First-principles data

BaFe$_2$As$_4$O$_{14}$ (space group C2/c), lattice parameters set to BaFe$_2$P$_4$O$_{14}$ values by HLE17 → magnetization M 0.5 Bohr magnetons per atom
BaCaTa$_2$O$_6$ (space group P4/mmm) by r2SCAN+rVV10 → mean density of states in a window of roughly ±0.2 eV centred on E$_F$ 0.241 states/eV per atom
FeRuGa (space group P2$_1$/m) by PBEsol → mean density of states in a window of roughly ±0.4 eV centred on E$_F$ 0.855 states/eV per atom, near-E$_F$ spin polarization 12.54 %, largest single-site spin moment (m$_{max}$) 2.162 Bohr magnetons, energy per atom referenced to the Amm2 atomic arrangement -47.06 meV per atom
TaIrGe (space group P-43m) by PBEsol → B$_0$ 173 GPa